- Pm-3m Ca3PN(110) on I4/mmm Ca4As2O(001): r2SCAN+rVV10 with HSE06 band edges ΔE<sub>v</sub> (Ca<sub>3</sub>PN relative to Ca<sub>4</sub>As<sub>2</sub>O) 0.439 eV, ΔE<sub>c</sub> (Ca<sub>3</sub>PN relative to Ca<sub>4</sub>As<sub>2</sub>O) 0.197 eV
- CdSe0.3125Te0.6875/InAs0.4375P0.375Sb0.1875 on CdSe0.6875Te0.3125(110): HSE06 + spin-orbit coupling ΔE<sub>v</sub> (CdSe<sub>0.3125</sub>Te<sub>0.6875</sub> relative to InAs<sub>0.4375</sub>P<sub>0.375</sub>Sb<sub>0.1875</sub>) -0.310 eV, calculated E<sub>g</sub>(CdSe<sub>0.3125</sub>Te<sub>0.6875</sub>) 1.10 eV, calculated E<sub>g</sub>(InAs<sub>0.4375</sub>P<sub>0.375</sub>Sb<sub>0.1875</sub>) 0.0867 eV